When the reaction Ti(NH2)F2* → Ti(NH2)F* + F* on N/Ti-terminated TiN(100) is calculated with optB88-vdW//rev-vdW-DF2 (remark: this method puts whole depositions too far uphill), the ΔE_rxn (species adsorbed separately) is 0.58 eV.
We ran r2SCAN+rVV10 on the reaction Hhfac → hfac* + H* (by O-H scission; Hhfac = hexafluoroacetylacetone (enol)) on amorphous Al₂O₃ surface with an OH density of 7.2 nm⁻² (1.11 nm² cell) (remark: not checked against measurements; one patch of a glass that a learned potential made; the path is probably at a poor site; the slab has a lower form) and found that its reaction energy before product desorption, relative to the separated reactants is -1.04 eV.
We ran rev-vdW-DF2//r2SCAN+rVV10 on the reaction O-H* + MoO2Cl2 → O-MoOCl2(OH)* on hydroxylated monoclinic ZrO₂(1̄11) facet bearing 4.5 bridging OH groups per square nanometer (1.33 nm² cell) (remark: not checked against measurements) and found that its reaction energy before product desorption, relative to the separated reactants is -2.15 eV.
When the reaction Ru(CH2CHCH2)2(cod)* → Ru(CH2CHCH2)(CH2CHCH)(cod)* + H* on Ru(0001) (cod: 1,5-cyclooctadiene) is calculated with rev-vdW-DF2 (remark: this method puts whole depositions too far uphill), the ΔE_rxn (species adsorbed separately) is -2.58 eV.
We ran r2SCAN+rVV10//rev-vdW-DF2 on the reaction Rh(acac)2* + H* → Rh(acac)* + Hacac* on Si-terminated MnP-type RhSi(011) (axes b < a < c) (Hacac: acetylacetone (enol), acac: acetylacetonate) (remark: this method puts whole depositions too far uphill) and found that its ΔE_rxn (species adsorbed separately) is -0.29 eV.
When the reaction Ta(NH2)I4* + H* → Ta(NH2)I3* + HI* on N-terminated ε-TaN(10-11) is calculated with optB88-vdW//rev-vdW-DF2 (remark: this method puts whole depositions too far uphill), the ΔE_rxn (species adsorbed separately) is 1.28 eV.
When the NH₃* + O* → NH₂* + OH* step on the (0001) surface of Co is calculated with rev-vdW-DF2 (remark: not checked against measurements), the ΔE_rxn (species adsorbed separately) is 0.24 eV.
We ran r2SCAN+rVV10 on the reaction N-H* + HfCl4 → N-HfCl3* + HCl on amorphous Si₃N₄ functionalized with fluorine at 4.3 atoms/nm² and NH at 4.3 groups/nm² (1.16 nm² cell) (remark: not checked against measurements; its edge-sharing tetrahedra may be unusually reactive; one patch of a glass that a learned potential made; the slab has a lower form) and found that its reaction energy before product desorption, relative to the separated reactants is 0.03 eV, its reaction energy to the fully separated products, referenced to the separated reactants is 0.36 eV and its ΔE_des (gaseous product) is 0.33 eV.
When the reaction Ti(cyclo[CCHCHCHCHCH])* → Ti* + cyclo[CCHCHCHCHCH]* on Si-terminated TiSi(210) (axes b < c < a) is calculated with RPBE//rev-vdW-DF2 (remark: this method puts whole depositions too far uphill), the ΔE_rxn (species adsorbed separately) is 1.75 eV.
We ran r2SCAN+rVV10//rev-vdW-DF2 on the reaction CF2CCHC(CF2)OH* → CF2CCHC(CF2)O* + H* on Al-terminated θ-CuAl2(001) (remark: not checked against measurements) and found that its ΔE_rxn (species adsorbed separately) is -0.68 eV.
When the SiCH₃* → CH₃* + Si* step on the Si-terminated CoSi₂(111) slab is calculated with r2SCAN+rVV10//rev-vdW-DF2 (remark: not checked against measurements), the ΔE_rxn (species adsorbed separately) is 0.53 eV.
When the O-transfer step from adsorbed COOH to the Cu(111) surface, COOH* → COH* + O* is calculated with rev-vdW-DF2 (remark: not checked against measurements), the ΔE_rxn (species adsorbed separately) is 1.35 eV.
When the elementary step Ir(CH₃C(O)CC(CH₃)O)(C₂H₄)₂* → Ir(C₂H₄)₂* + CH₃C(O)CC(CH₃)O* over the Ir(111) slab is calculated with rev-vdW-DF2 (remark: this method puts whole depositions too far uphill), the ΔE_rxn (species adsorbed separately) is -0.45 eV.
We ran rev-vdW-DF2 on CHCHCCCH* → CHCCCH* + CH* over the Si-terminated (011) facet of IrSi (b < a < c) (remark: not checked against measurements) and found that its ΔE_rxn (species adsorbed separately) is 1.43 eV.
We ran optB88-vdW//r2SCAN+rVV10 on the reaction HCOOH → O2CH* + H* (by O-H scission) on W(110) (clean surface) (1.13 nm² cell) (remark: not checked against measurements) and found that its reaction energy before product desorption, relative to the separated reactants is -2.66 eV.
When the reaction O-H* + Ru(EtCp)2 → O-Ru(EtCp)* + EtCpH (Ru(EtCp)2 = bis(ethylcyclopentadienyl)ruthenium) at a full inhibitor layer of butanethiol (bound by BuSH + OH* → C4H9S* + H2O; 2.7 per nm²) on amorphous TiO₂ surface with an OH density of 4.1 nm⁻² (1.46 nm² cell) is calculated with optB88-vdW//r2SCAN+rVV10 (remark: not checked against measurements; one patch of a glass that a learned potential made), the reaction energy before product desorption, relative to the separated reactants is 0.33 eV.
When decomposition of adsorbed CHCHCHC to adsorbed C₂H₂ and adsorbed CHC on Al/Rh-terminated RhAl(110) is calculated with optB88-vdW//rev-vdW-DF2 (remark: not checked against measurements), the ΔE_rxn (species adsorbed separately) is -0.04 eV.
We ran RPBE//rev-vdW-DF2 on loss of one Br atom from adsorbed TiBr₂ to the surface, forming TiBr* and Br*, on Si-terminated TiSi₂ (C54) (111) (remark: this method puts whole depositions too far uphill) and found that its ΔE_rxn (species adsorbed separately) is 0.02 eV.
We ran r2SCAN+rVV10 on the reaction AcOH → C2H3O2* + H* (AcOH = acetic acid) on AlN(0001) with 0.75 ML NH₂ + 0.25 ML NH₃ on the surface Al atoms (1.00 nm² cell) (remark: not checked against measurements; the polar slab has an unscreened field) and found that its reaction energy before product desorption, relative to the separated reactants is -0.86 eV.
When the reaction Si-N + H2 → Si-H + H-N of one molecule with one Si-N bond in a-SiCN:H with 39 at.% H (modeled as Si₃₆N₂₂C₂₈H₅₄) (at one 1.77 Å bond picked for a low product, with the attacked Si bonded to 1 H, 1 N and 2 C, and the leaving N to 1 H and 2 Si at angles of 114° and 121° to the bond) is calculated with rev-vdW-DF2 on r2SCAN+rVV10 geometries (remark: the same calculation in r2SCAN+rVV10 missed its lab check on reaction energies; the glass is a bond-switching model), the ΔrE relative to the infinitely separated molecule and glass, negative if exoergic is -0.67 eV.
When N atom transfer from adsorbed CH₂N to the Si-terminated Mo₃Si(110) surface, leaving CH₂* is calculated with r2SCAN+rVV10//rev-vdW-DF2 (remark: not checked against measurements), the ΔE_rxn (species adsorbed separately) is 0.40 eV.
We ran rev-vdW-DF2 on the reaction MoCp2Cl2* + SiH3* → MoCp2Cl* + SiH3Cl* on Mo(110) (remark: this method puts whole depositions too far uphill) and found that its ΔE_rxn (species adsorbed separately) is -2.30 eV.
When decomposition of adsorbed CHCHCCCH to adsorbed CHCHC and adsorbed CHC on Ni/Si-terminated NiSi(111) is calculated with r2SCAN+rVV10//rev-vdW-DF2 (remark: not checked against measurements), the ΔE_rxn (species adsorbed separately) is 0.39 eV.
When the reaction Mo(cyclo[CCHCHCHCHCH])(C6H6)* → Mo(C6H6)* + cyclo[CCHCHCHCHCH]* on Si-terminated hexagonal MoSi2(10-11) is calculated with r2SCAN+rVV10//rev-vdW-DF2 (remark: this method puts whole depositions too far uphill), the ΔE_rxn (species adsorbed separately) is -0.74 eV.
We ran r2SCAN+rVV10 on the reaction GeH3* → GeH2* + H* (decomposition of an adsorbed fragment; the group's H moves to a surface Si atom that is bonded to its site, and its Ge atom bonds to a surface Si atom that is bonded to its site) at neighbouring atoms of two dimers in one row (Si-GeH3 and Si-H) on clean Si(001)-(2×1) apart from the reaction site (2.36 nm² cell) (remark: not checked against measurements) and found that its best-site reaction energy to the product, among the sites sampled is -1.02 eV.
We ran rev-vdW-DF2//r2SCAN+rVV10 on the reaction O-H* + O-SiH(NMe2)2* → (O)2SiH(NMe2)* + HNMe2 (later ligand exchange; following O-H* + SiH(NMe2)3 → O-SiH(NMe2)2* + HNMe2; the grafted Si is bonded to one O of the surface) on amorphous InGaZnO4 with 6.9 OH per nm² (1.16 nm² cell) (remark: not checked against measurements; one patch of a glass that a learned potential made) and found that its reaction energy to separated products at the most favorable site found is 0.21 eV.
We ran r2SCAN+rVV10//rev-vdW-DF2 on the H-transfer step from adsorbed C₂H₂ to the Rh(211) surface, C₂H₂* → CHC* + H* (remark: not checked against measurements; the slab's lower magnetic state isn't used) and found that its ΔE_rxn (species adsorbed separately) is -0.50 eV.
We ran optB88-vdW//rev-vdW-DF2 on the reaction cyclo[C(CH)CCHCHCH]* → cyclo[CCCHCHCH]* + CH* on Al/Sc-terminated Al3Sc(111) (remark: not checked against measurements) and found that its ΔE_rxn (species adsorbed separately) is 0.04 eV.
When Br atom transfer from adsorbed SiBrI₂ to the Si-terminated (112) surface of tetragonal WSi₂, leaving SiI₂* is calculated with RPBE//rev-vdW-DF2 (remark: not checked against measurements; a pose with a barely broken bond is lower), the ΔE_rxn (species adsorbed separately) is -0.66 eV.
When H atom transfer from adsorbed CH₃CH to the Si-terminated NiSi₂(111) surface, leaving CH₂CH* is calculated with RPBE//rev-vdW-DF2 (remark: not checked against measurements), the ΔE_rxn (species adsorbed separately) is -0.16 eV.
We ran PBE0-D3(BJ) on r2SCAN+rVV10 geometries on the reaction Si-N + H2O → Si-OH + H-N of one molecule with one Si-N bond in Si₅₂N₅₆H₁₆ model of Si-rich a-SiN:H with 13% hydrogen content (lowest found in a search over such bonds) (remark: the same calculation in r2SCAN+rVV10 missed its lab check on reaction energies; the glass is a bond-switching model; includes a lasting rearrangement of the glass) and found that its ΔrE relative to the infinitely separated molecule and glass, negative if exoergic is -1.26 eV.
When the CH₂OH* → CH₂* + OH* reaction on nickel-terminated δ-Ni₂Si(100) (axes b < a < c) is calculated with RPBE//rev-vdW-DF2 (remark: not checked against measurements), the ΔE_rxn (species adsorbed separately) is -0.67 eV.